Computed values

| crystal | system | theory | remark | result |
|---|---|---|---|---|
| an O vacancy with added F near the interface of amorphous SiO2 on amorphous InGaZnO4 | 6.4 Å into the amorphous InGaZnO4 from interface 1 | r2SCAN meta-GGA | one site in one model; a nearby site is lower; a lower state of another sort isn't counted; a lower structure may be missing; not checked against measurements | fluorine binding energy (positive when bound, relative to the free atom) for EF at the top of the valence band of amorphous InGaZnO4 4.02 eV; detachment energy of fluorine as a free atom when the Fermi level lies at midgap of amorphous InGaZnO4 4.78 eV; binding energy Eb referenced to an isolated F atom, positive for a bound state, for the Fermi level at the conduction band minimum of amorphous InGaZnO4 5.53 eV |
| amorphous InGaZnO_x (In/Ga/Zn molar ratio 10/1/1) | O atom (bonded to 4 In; 2.79 Å from the defect) at interstitial H (charge -1; as H on metal; nearest metals In at 1.8 Å, In at 2.1 Å, In at 2.9 Å, In at 2.9 Å and In at 3.2 Å) | HSE06 on r²SCAN geometries | such values missed their lab check; a learned potential made the glass; usually not the lowest form at this charge | ¹⁷O quadrupolar coupling constant C_Q -2.18 MHz |